formula, space group, case, method, minimum Na–As interatomic distance in charge state 0 [Å], displacement of Na from the lattice site in charge state 0 [Å], minimum Na–As interatomic distance in charge state -1 [Å], displacement of Na from the lattice site in charge state -1 [Å], minimum Na–As interatomic distance in charge state -2 [Å], displacement of Na from the lattice site in charge state -2 [Å]
ordered AlSb₀.₇₅As₀.₂₅, P-43m, "Na replacing Al, alloy with ordered site occupancies", HSE06, 2.66, 0.30, 2.66, 0.44, 2.65, 0.37